Computed values

Q: What does DFT-r2SCAN give for Na2TiPoO6 (#146)?
A: The splitting of the top two valence bands is 0.00 eV.

Task: estimate the DFT-r2SCAN result for Li4ErY3Se8 (#166).
Answer: splitting of the top two valence bands 0.03 eV

Q: What does DFT-r2SCAN give for SrLa4Si3O13 (#173)?
A: The splitting of the top two valence bands is 0.20 eV.

Q: What does r2SCAN+rVV10 give for C4H9N9O5 (#2)?
A: The splitting of the top two valence bands is 0.03 eV.

Task: estimate the r2SCAN+rVV10 result for CsInBr3 (#2).
Answer: splitting of the top two valence bands 0.36 eV

Q: What does DFT-r2SCAN give for NaMgAlCl6 (#163)?
A: The splitting of the top two valence bands is 0.00 eV.

Q: What does DFT-r2SCAN give for Na2Er2B2TeO10 (#14)?
A: The splitting of the top two valence bands is 0.00 eV.

Task: estimate the r2SCAN+rVV10 result for Cs2TeS4 (#12).
Answer: splitting of the top two valence bands 0.37 eV